Computed values

Crystal, System, Functional, Remark, Adsorption energy (negative if bound) [eV]
adsorbed TMA on clean molybdenum (110), "coverage 0.89 per nm², intact", r²SCAN+rVV10, "this method missed its lab check; counts from the monomer, though the vapour can be largely dimers; at best metastable, as a reacted form is lower in r2SCAN+rVV10", -2.15